Computed values

Compound & Space group & Case & Method & Remark & Result \\
\hline
2H-MoS$_{2}$ & P6$_{3}$/mmc & titanium at the molybdenum position & r2SCAN+rVV10 with HSE06 band edges & less sure for a partly filled d or f shell; this method missed its lab check & (2-/-) CTL above the VBM 0.88 eV; (2-/-) CTL below the CBM 0.60 eV \\
O-site N in amorphous In-Zn mixed oxide ([In]:[Zn] = 1:5) & - & at an O site originally bonded to Zn at 1.96 Å, Zn at 1.99 Å, Zn at 2.01 Å, Zn at 2.09 Å & hybrid DFT (HSE06) & a learned potential made the glass; not checked against measurements, and a related check on crystals missed; one site in one model & (-/+) CTL above the VBM 1.59 eV \\
3C-SiC & F-43m & I on C's site & DD-RSH-CAM + a hydrogenic model with r2SCAN's band mass & - & (0/+) CTL above the VBM 2.40 eV; (0/+) CTL below the CBM 0.04 eV \\
bixbyite In2O3 & Ia-3 & Ni on In's site, on the In site with 6 O neighbours at a mean 2.18 Å, net spin 1 μB at charge 0 and 2 μB at charge -1 & HISS & this method missed its lab check & (-/0) CTL above the VBM 1.52 eV; (-/0) CTL below the CBM 2.02 eV \\